Relaxed structures from a DFT study of interstitial Mo in Ga3AlP4 (P-43m)

They can include metastable forms and reference structures, such as a clean host or a free molecule. Learned potentials proposed many of the starting structures, and made any amorphous part.

A periodic cell (Al6Ga18MoP24, charge +1, net moment 1 μB), relaxed in HSE06:
49
Lattice="-5.4595 -5.4595 5.4595 -5.4595 5.4595 5.4595 -5.4595 0 -10.9189" pbc="T T T"
P -6.808 1.379 -6.832
Ga -8.278 -2.578 -5.581
Ga -8.197 2.734 -5.469
Al -5.475 0.027 -5.439
P -9.5 -4.114 -4.095
P -12.28 -1.366 -4.094
P -6.832 -1.343 -4.092
P -9.569 1.377 -4.091
P -12.273 4.099 -4.093
Ga -10.901 -2.739 -2.764
Ga -5.334 -2.582 -2.652
Ga -8.188 0.026 -2.741
Ga -2.692 0.03 -2.746
Ga -10.958 2.706 -2.721
P -9.496 -1.413 -1.427
P -6.831 1.377 -1.364
P -4.02 -1.291 -1.296
P -12.301 1.335 -1.328
P -9.635 4.02 -1.281
Al -10.845 -0.114 -0.082
Ga -8.159 -2.745 -0.026
Al -16.341 -0.019 0.004
Al -5.479 0.027 0.018
Ga -8.187 2.711 0.033
P -9.538 -4.085 1.354
P -12.276 -1.355 1.357
P -6.831 -1.368 1.353
P -9.588 1.333 1.359
Mo -12.307 1.378 1.387
P -4.094 1.377 1.36
P -6.819 4.099 1.355
Ga -5.482 -2.754 2.698
Ga -10.906 -2.725 2.733
Ga -8.211 -0.03 2.73
Ga -2.708 0.031 2.706
Ga -5.468 2.725 2.723
Ga -13.751 -0.181 2.842
P -4.169 -1.291 4.018
P -12.267 1.348 4.042
P -6.796 -4.1 4.116
P -9.549 -1.384 4.098
P -6.842 1.359 4.074
P -4.101 4.074 4.09
Al -10.913 -0.018 5.432
Ga -8.177 -2.734 5.459
Al -5.491 0.028 5.472
Ga -8.163 2.707 5.482
P -9.557 1.349 6.816
Ga -8.205 -0.029 8.197

A periodic cell (Al6Ga18MoP24), relaxed in HSE06:
49
Lattice="-5.4595 -5.4595 5.4595 -5.4595 5.4595 5.4595 -5.4595 0 -10.9189" pbc="T T T"
Ga -8.163 0.023 -8.208
P -6.817 1.377 -6.822
Ga -8.292 -2.643 -5.561
Ga -8.187 2.745 -5.454
Al -5.476 0.006 -5.443
P -9.559 -4.111 -4.103
P -6.817 -1.365 -4.103
P -9.557 1.37 -4.093
P -12.268 4.095 -4.097
Ga -10.913 -2.745 -2.753
Ga -8.17 -0.002 -2.755
Ga -2.708 0.023 -2.76
Ga -13.655 -0.009 -2.71
Ga -10.939 2.703 -2.721
Ga -5.358 -2.637 -2.631
P -9.504 -1.411 -1.424
P -6.825 1.371 -1.371
P -4.03 -1.307 -1.31
P -12.279 1.338 -1.342
P -9.603 4.041 -1.31
Al -10.837 -0.077 -0.087
Ga -8.174 -2.747 -0.017
Al -16.356 -0.008 -0.008
Al -5.479 0.018 0.012
Ga -8.189 2.705 0.02
P -12.26 -1.338 1.34
P -9.577 1.337 1.347
P -9.556 -4.085 1.355
P -6.837 -1.362 1.359
Mo -12.3 1.378 1.382
P -4.093 1.372 1.359
P -6.816 4.091 1.356
Ga -10.922 -2.713 2.722
Ga -5.48 -2.742 2.7
Ga -8.216 -0.007 2.728
Ga -5.465 2.724 2.729
Ga -13.738 -0.1 2.826
P -4.149 -1.305 4.035
P -6.812 -4.1 4.094
P -9.553 -1.377 4.096
P -12.262 1.356 4.099
P -6.835 1.357 4.089
P -4.098 4.079 4.091
Al -10.911 -0.009 5.443
Ga -8.18 -2.731 5.453
Al -5.481 0.018 5.479
Ga -8.168 2.711 5.486
P -6.83 -1.364 6.829
P -9.555 1.35 6.825

A periodic cell (Al6Ga18MoP24, charge +4, net moment 2 μB), relaxed in HSE06:
49
Lattice="-5.4595 -5.4595 5.4595 -5.4595 5.4595 5.4595 -5.4595 0 -10.9189" pbc="T T T"
P -6.812 1.366 -6.826
Ga -8.307 -2.534 -5.665
Ga -8.213 2.741 -5.501
Al -10.893 5.413 -5.473
Al -5.475 0.041 -5.43
P -9.461 -4.105 -4.096
P -12.276 -1.353 -4.095
P -6.842 -1.408 -4.088
P -9.547 1.369 -4.107
P -12.264 4.098 -4.071
Ga -10.938 -2.723 -2.752
Ga -8.193 0.037 -2.74
Ga -2.669 0.038 -2.734
Ga -10.938 2.694 -2.748
Ga -5.251 -2.531 -2.622
P -9.461 -1.449 -1.457
P -6.822 1.371 -1.388
P -3.981 -1.259 -1.251
P -12.315 1.343 -1.296
P -9.68 3.982 -1.24
Al -10.804 -0.148 -0.139
Ga -8.169 -2.735 0.008
Al -5.48 0.042 0.026
Ga -8.162 2.701 0.019
P -6.837 -1.357 1.344
P -9.537 -4.097 1.365
P -12.277 -1.324 1.359
P -9.641 1.339 1.363
Mo -12.357 1.376 1.436
P -4.095 1.385 1.358
P -6.836 4.096 1.353
Ga -5.501 -2.762 2.692
Ga -2.711 0.04 2.692
Ga -5.469 2.723 2.708
Ga -10.876 -2.717 2.751
Ga -8.204 -0.047 2.752
Ga -13.786 -0.254 2.889
P -4.214 -1.258 3.979
P -12.255 1.349 4.003
P -6.786 -4.087 4.139
P -9.542 -1.383 4.108
P -6.849 1.374 4.05
P -4.107 4.073 4.079
Ga -8.172 -2.735 5.474
Al -10.885 -0.042 5.459
Al -5.508 0.048 5.463
Ga -8.14 2.7 5.488
P -9.555 1.369 6.817
Ga -8.236 -0.046 8.18

A periodic cell (Al6Ga18MoP24, charge +6), relaxed in HSE06:
49
Lattice="-5.4595 -5.4595 5.4595 -5.4595 5.4595 5.4595 -5.4595 0 -10.9189" pbc="T T T"
P -6.794 1.301 -6.859
Ga -8.188 -2.48 -5.461
Ga -8.186 2.51 -5.464
Al -5.453 0.011 -5.42
P -9.515 -4.137 -4.125
P -6.777 -1.356 -4.052
P -9.578 1.301 -4.064
Ga -10.761 2.905 -2.897
Ga -8.136 0.011 -2.721
Ga -2.759 -0.02 -2.722
Ga -11.064 -2.56 -2.575
Ga -5.254 2.557 -2.55
P -9.462 -1.401 -1.386
P -4.112 -1.35 -1.37
P -6.836 1.375 -1.355
P -6.771 -4.061 -1.338
P -14.971 -1.332 -1.321
P -12.319 1.331 -1.335
P -9.577 4.061 -1.294
Ga -8.134 -2.732 0.047
Mo -13.645 0.018 -0.005
Al -10.683 -0.005 0.005
Al -5.458 -0.009 -0.004
Al -0.232 -0.006 -0.009
Ga -8.154 2.714 0.029
P -9.528 -4.093 1.332
P -12.329 -1.329 1.322
P -4.075 1.371 1.347
P -1.452 -1.403 1.385
P -6.801 -1.35 1.365
P -9.515 1.387 1.405
P -6.837 4.139 1.365
Ga -5.652 2.557 2.544
Ga -5.489 -2.73 2.711
Ga -8.151 -0.019 2.719
Ga -2.778 0.01 2.718
Ga -10.884 2.728 2.743
Ga -13.628 -0.003 2.973
P -4.139 -1.355 4.05
P -6.855 -4.073 4.05
P -9.535 -1.319 4.093
P -6.843 1.372 4.124
Ga -8.217 -2.746 5.423
Al -5.463 0.013 5.416
Ga -8.24 2.727 5.408
Al -10.917 -0.024 5.458
P -6.799 -1.397 6.749
P -9.602 1.397 6.794
Ga -8.204 -0.006 7.942

A periodic cell (Al6Ga18MoP24, charge +5, net moment 1 μB), relaxed in HSE06:
49
Lattice="-5.4595 -5.4595 5.4595 -5.4595 5.4595 5.4595 -5.4595 0 -10.9189" pbc="T T T"
P -6.796 1.31 -6.852
Ga -8.185 -2.513 -5.47
Ga -8.18 2.538 -5.456
Al -5.452 0.007 -5.425
P -9.545 -4.125 -4.112
P -6.784 -1.36 -4.062
P -9.577 1.311 -4.071
Ga -10.788 2.872 -2.862
Ga -8.141 0.009 -2.725
Ga -2.757 -0.019 -2.722
Ga -11.035 -2.586 -2.602
Ga -5.287 2.593 -2.591
P -9.47 -1.395 -1.386
P -4.114 -1.354 -1.37
P -6.829 1.374 -1.363
P -6.779 -4.068 -1.342
P -15 -1.341 -1.33
P -12.284 1.343 -1.349
P -9.569 4.066 -1.302
Ga -8.141 -2.731 0.037
Mo -13.652 0.015 -0.005
Al -10.711 0.003 -0.004
Al -5.46 -0.007 -0.005
Al -0.213 0.003 0.003
Ga -8.152 2.712 0.026
P -9.529 -4.097 1.334
P -12.293 -1.34 1.335
P -6.802 -1.354 1.364
P -1.443 -1.402 1.387
P -9.515 1.382 1.397
P -4.082 1.369 1.353
P -6.834 4.134 1.365
Ga -5.62 2.588 2.579
Ga -5.486 -2.734 2.714
Ga -8.154 -0.016 2.718
Ga -2.772 0.008 2.721
Ga -10.887 2.722 2.738
Ga -13.624 -0.008 2.941
P -6.858 -4.076 4.055
P -4.135 -1.355 4.058
P -9.537 -1.324 4.092
P -6.84 1.369 4.123
Ga -8.22 -2.746 5.426
Al -5.466 0.008 5.425
Ga -8.233 2.729 5.416
Al -10.917 -0.02 5.456
P -6.81 -1.394 6.761
P -9.595 1.392 6.795
Ga -8.197 0.009 7.976

A periodic cell (Al6Ga18MoP24, charge +3, net moment 3 μB), relaxed in DD-RSH-CAM:
49
Lattice="-5.4595 -5.4595 5.4595 -5.4595 5.4595 5.4595 -5.4595 0 -10.9189" pbc="T T T"
P -6.816 1.364 -6.806
Ga -8.363 -2.572 -5.643
Ga -8.213 2.75 -5.488
Al -5.473 0.019 -5.435
P -9.499 -4.116 -4.107
P -12.266 -1.355 -4.093
P -6.82 -1.424 -4.101
P -9.548 1.363 -4.105
P -4.096 1.36 -4.097
P -12.252 4.102 -4.068
Ga -8.179 0.012 -2.754
Ga -10.936 -2.751 -2.748
Ga -2.675 0.045 -2.738
Ga -10.933 2.692 -2.733
Ga -5.263 -2.568 -2.571
P -9.472 -1.45 -1.458
P -6.821 1.366 -1.39
P -3.987 -1.247 -1.253
P -12.314 1.337 -1.303
P -9.656 3.992 -1.253
Al -10.787 -0.143 -0.15
Ga -8.177 -2.758 -0.006
Al -5.479 0.046 0.026
Ga -8.166 2.698 0.019
P -6.846 -1.357 1.326
P -6.831 4.103 1.349
P -12.273 -1.306 1.354
P -9.62 1.337 1.366
Mo -12.303 1.38 1.385
P -4.098 1.39 1.356
Ga -10.885 -2.709 2.745
Ga -5.496 -2.741 2.684
Ga -2.711 0.047 2.692
Ga -5.476 2.725 2.714
Ga -8.205 -0.045 2.751
Ga -13.798 -0.186 2.889
P -4.204 -1.246 3.986
P -12.245 1.346 4.038
P -6.782 -4.082 4.121
P -9.54 -1.383 4.113
P -6.854 1.373 4.069
P -4.121 4.076 4.084
Al -5.441 5.426 5.44
Ga -8.17 -2.733 5.467
Al -10.88 -0.034 5.454
Al -5.505 0.046 5.464
Ga -8.147 2.715 5.498
P -9.555 1.364 6.819
Ga -8.233 -0.048 8.186

A periodic cell (Al6Ga18MoP24, charge +2, net moment 2 μB), relaxed in DD-RSH-CAM:
49
Lattice="-5.4595 -5.4595 5.4595 -5.4595 5.4595 5.4595 -5.4595 0 -10.9189" pbc="T T T"
P -6.807 1.357 -6.815
Ga -8.345 -2.585 -5.646
Ga -8.212 2.726 -5.488
Al -5.48 -0.001 -5.429
P -9.497 -4.091 -4.111
P -12.271 -1.36 -4.094
P -6.824 -1.438 -4.095
P -9.555 1.353 -4.102
P -4.092 1.353 -4.101
P -12.247 4.105 -4.079
Ga -8.177 -0.008 -2.753
Ga -10.917 -2.742 -2.745
Ga -2.674 0.042 -2.741
Ga -10.929 2.699 -2.73
Ga -5.273 -2.582 -2.575
P -9.505 -1.411 -1.424
P -6.828 1.356 -1.376
P -3.995 -1.248 -1.26
P -12.314 1.354 -1.322
P -9.632 4.019 -1.277
Al -10.854 -0.126 -0.089
Ga -8.185 -2.749 -0.018
Al -16.343 -0.017 -0.006
Al -5.483 0.039 0.032
Ga -8.176 2.704 0.019
P -6.85 -1.359 1.335
P -6.824 4.103 1.348
P -12.272 -1.377 1.352
Mo -12.31 1.375 1.386
P -9.612 1.356 1.372
P -4.097 1.39 1.356
Ga -10.891 -2.734 2.75
Ga -5.491 -2.737 2.686
Ga -8.215 -0.031 2.739
Ga -2.704 0.044 2.688
Ga -5.471 2.731 2.72
Ga -13.74 -0.196 2.841
P -4.194 -1.247 3.99
P -12.245 1.37 4.044
P -6.78 -4.084 4.118
P -9.548 -1.379 4.106
P -6.853 1.372 4.072
P -4.111 4.08 4.089
Al -10.899 -0.02 5.441
Ga -8.173 -2.729 5.461
Al -5.506 0.04 5.465
Ga -8.151 2.72 5.495
P -9.557 1.36 6.816
Ga -8.217 -0.036 8.19

A periodic cell (Al6Ga18MoP24, charge +1, net moment 1 μB), relaxed in DD-RSH-CAM with forces of up to 0.10 eV/Å left:
49
Lattice="-5.4595 -5.4595 5.4595 -5.4595 5.4595 5.4595 -5.4595 0 -10.9189" pbc="T T T"
P -6.805 1.378 -6.828
Ga -8.282 -2.575 -5.585
Ga -8.196 2.735 -5.467
Al -5.478 0.026 -5.435
P -9.491 -4.117 -4.099
P -12.277 -1.363 -4.095
P -6.829 -1.35 -4.095
P -9.572 1.375 -4.093
P -12.268 4.104 -4.094
Ga -10.898 -2.743 -2.767
Ga -8.186 0.024 -2.744
Ga -2.69 0.033 -2.746
Ga -10.961 2.703 -2.719
Ga -5.33 -2.579 -2.649
P -9.496 -1.415 -1.428
P -6.83 1.375 -1.361
P -4.018 -1.283 -1.288
P -12.302 1.331 -1.321
P -9.644 4.018 -1.272
Al -10.843 -0.116 -0.085
Ga -8.156 -2.75 -0.03
Al -16.337 -0.018 0.007
Al -5.48 0.028 0.019
Ga -8.188 2.709 0.037
P -6.831 -1.365 1.348
P -9.542 -4.086 1.351
P -12.273 -1.349 1.354
P -9.595 1.33 1.357
Mo -12.302 1.373 1.382
P -4.097 1.376 1.357
P -6.816 4.104 1.352
Ga -5.484 -2.754 2.696
Ga -10.908 -2.724 2.732
Ga -8.213 -0.029 2.73
Ga -2.707 0.033 2.706
Ga -5.469 2.726 2.723
Ga -13.754 -0.186 2.845
P -4.177 -1.282 4.016
P -12.263 1.344 4.034
P -6.791 -4.103 4.121
P -9.552 -1.381 4.101
P -6.841 1.357 4.076
P -4.103 4.076 4.093
Al -10.915 -0.016 5.428
Ga -8.176 -2.733 5.459
Al -5.493 0.03 5.473
Ga -8.162 2.707 5.484
P -9.561 1.345 6.812
Ga -8.206 -0.029 8.197

A periodic cell (Al6Ga18MoP24), relaxed in DD-RSH-CAM:
49
Lattice="-5.4595 -5.4595 5.4595 -5.4595 5.4595 5.4595 -5.4595 0 -10.9189" pbc="T T T"
Ga -8.161 0.025 -8.207
P -6.813 1.376 -6.817
Ga -8.294 -2.641 -5.563
Ga -8.187 2.747 -5.452
Al -5.479 0.005 -5.441
P -9.552 -4.115 -4.107
P -12.286 -1.361 -4.09
P -6.814 -1.372 -4.106
P -9.559 1.368 -4.094
P -12.263 4.099 -4.098
Ga -10.91 -2.749 -2.756
Ga -8.167 -0.005 -2.758
Ga -2.707 0.025 -2.76
Ga -13.654 -0.007 -2.709
Ga -10.941 2.701 -2.719
Ga -5.355 -2.634 -2.63
P -9.504 -1.411 -1.424
P -6.824 1.368 -1.368
P -4.029 -1.299 -1.304
P -12.278 1.336 -1.335
P -9.61 4.041 -1.303
Al -10.835 -0.078 -0.089
Ga -8.171 -2.752 -0.021
Al -16.354 -0.007 -0.007
Al -5.48 0.02 0.013
Ga -8.19 2.704 0.023
P -12.259 -1.331 1.339
P -9.585 1.336 1.346
P -9.56 -4.086 1.352
P -6.838 -1.359 1.355
Mo -12.295 1.373 1.378
P -4.095 1.37 1.357
P -6.813 4.095 1.353
Ga -10.925 -2.711 2.722
Ga -5.481 -2.742 2.698
Ga -8.219 -0.006 2.727
Ga -5.466 2.724 2.729
Ga -13.74 -0.103 2.828
P -4.156 -1.297 4.034
P -6.808 -4.103 4.098
P -9.556 -1.375 4.099
P -12.258 1.352 4.092
P -6.834 1.355 4.091
P -4.1 4.082 4.094
Al -10.912 -0.008 5.441
Ga -8.179 -2.731 5.454
Al -5.482 0.02 5.479
Ga -8.167 2.711 5.488
P -9.558 1.346 6.822

A periodic cell (Al6Ga18MoP24, charge +4, net moment 2 μB), relaxed in DD-RSH-CAM:
49
Lattice="-5.4595 -5.4595 5.4595 -5.4595 5.4595 5.4595 -5.4595 0 -10.9189" pbc="T T T"
P -6.81 1.363 -6.82
Ga -8.31 -2.53 -5.669
Ga -8.215 2.748 -5.503
Al -10.896 5.413 -5.474
Al -5.472 0.039 -5.432
P -9.467 -4.113 -4.11
P -6.835 -1.408 -4.093
P -12.268 -1.345 -4.096
P -9.549 1.366 -4.113
P -4.083 1.357 -4.092
P -12.256 4.096 -4.069
Ga -10.934 -2.73 -2.757
Ga -8.193 0.032 -2.743
Ga -2.671 0.04 -2.727
Ga -10.935 2.69 -2.742
Ga -5.251 -2.533 -2.613
P -9.472 -1.445 -1.457
P -6.817 1.362 -1.386
P -12.319 1.334 -1.296
P -3.988 -1.251 -1.246
P -9.68 3.98 -1.232
Al -10.803 -0.148 -0.139
Ga -8.177 -2.745 -0.002
Al -5.479 0.042 0.029
Ga -8.157 2.699 0.022
P -6.842 -1.36 1.33
P -12.276 -1.322 1.358
P -9.641 1.332 1.364
Mo -12.35 1.373 1.427
P -4.1 1.391 1.355
P -6.833 4.106 1.353
Ga -5.496 -2.751 2.687
Ga -2.705 0.045 2.686
Ga -5.476 2.724 2.709
Ga -10.876 -2.713 2.753
Ga -8.202 -0.052 2.752
Ga -13.786 -0.246 2.898
P -4.214 -1.244 3.978
P -12.244 1.34 4.013
P -6.775 -4.081 4.134
P -9.538 -1.386 4.116
P -6.856 1.375 4.056
P -4.121 4.074 4.08
Ga -8.161 -2.735 5.476
Al -10.88 -0.043 5.46
Al -5.509 0.053 5.46
Ga -8.147 2.707 5.49
P -9.558 1.367 6.816
Ga -8.242 -0.049 8.182

A periodic cell (Al6Ga18MoP24, charge +6), relaxed in DD-RSH-CAM:
49
Lattice="-5.4595 -5.4595 5.4595 -5.4595 5.4595 5.4595 -5.4595 0 -10.9189" pbc="T T T"
P -6.786 1.295 -6.861
Ga -8.188 -2.482 -5.461
Ga -8.186 2.503 -5.464
Al -5.455 0.012 -5.419
P -9.515 -4.144 -4.129
P -6.773 -1.355 -4.054
P -9.586 1.296 -4.062
Ga -10.769 2.9 -2.891
Ga -8.134 0.011 -2.722
Ga -2.763 -0.016 -2.723
Ga -11.056 -2.565 -2.581
Ga -5.263 2.564 -2.557
P -9.462 -1.398 -1.384
P -4.117 -1.345 -1.368
P -6.836 1.374 -1.351
P -6.767 -4.065 -1.336
P -14.972 -1.329 -1.315
P -12.319 1.323 -1.331
P -9.585 4.059 -1.287
Ga -8.131 -2.731 0.046
Mo -13.645 0.015 -0.005
Al -10.685 -0.006 0.004
Al -5.458 -0.005 -0.004
Al -0.231 -0.007 -0.008
Ga -8.151 2.717 0.034
P -9.534 -4.09 1.326
P -12.328 -1.326 1.317
P -4.075 1.37 1.343
P -1.452 -1.401 1.383
P -6.796 -1.345 1.362
P -9.518 1.384 1.403
P -6.831 4.146 1.368
Ga -5.642 2.563 2.55
Ga -5.488 -2.731 2.71
Ga -8.147 -0.015 2.72
Ga -2.78 0.01 2.719
Ga -10.884 2.728 2.744
Ga -13.631 -0.008 2.976
P -6.852 -4.075 4.052
P -4.143 -1.354 4.052
P -9.541 -1.312 4.089
P -6.837 1.375 4.129
Ga -8.22 -2.743 5.417
Al -5.462 0.014 5.415
Ga -8.243 2.728 5.409
Al -10.917 -0.024 5.458
P -6.791 -1.4 6.741
P -9.605 1.393 6.792
Ga -8.202 -0.01 7.94

A periodic cell (Al6Ga18MoP24, charge +5, net moment 1 μB), relaxed in DD-RSH-CAM:
49
Lattice="-5.4595 -5.4595 5.4595 -5.4595 5.4595 5.4595 -5.4595 0 -10.9189" pbc="T T T"
P -6.789 1.306 -6.854
Ga -8.185 -2.514 -5.469
Ga -8.181 2.532 -5.457
Al -5.453 0.008 -5.425
P -9.547 -4.131 -4.116
P -6.778 -1.359 -4.064
P -9.584 1.307 -4.07
Ga -10.797 2.87 -2.859
Ga -8.139 0.009 -2.727
Ga -2.762 -0.016 -2.723
Ga -11.027 -2.589 -2.605
Ga -5.296 2.597 -2.595
P -9.468 -1.392 -1.384
P -4.118 -1.35 -1.368
P -6.829 1.372 -1.358
P -15.004 -1.336 -1.324
P -12.282 1.335 -1.344
P -9.576 4.064 -1.296
Ga -8.138 -2.731 0.036
Mo -13.652 0.014 -0.005
Al -10.709 0.003 -0.004
Al -5.46 -0.006 -0.005
Al -0.214 0.003 0.003
Ga -8.15 2.715 0.03
P -9.535 -4.094 1.329
P -12.291 -1.335 1.328
P -4.083 1.366 1.347
P -1.445 -1.397 1.385
P -6.798 -1.35 1.362
P -9.515 1.38 1.396
P -6.828 4.14 1.368
Ga -5.611 2.592 2.583
Ga -5.487 -2.735 2.713
Ga -8.15 -0.013 2.719
Ga -2.774 0.008 2.723
Ga -10.886 2.721 2.738
Ga -13.627 -0.011 2.944
P -6.856 -4.078 4.057
P -4.14 -1.354 4.061
P -9.543 -1.318 4.089
P -12.234 1.387 4.12
P -6.834 1.372 4.128
Ga -8.223 -2.744 5.422
Al -5.466 0.009 5.425
Ga -8.236 2.73 5.417
Al -10.917 -0.02 5.457
P -6.802 -1.396 6.754
P -9.599 1.387 6.793
Ga -8.195 0.004 7.973
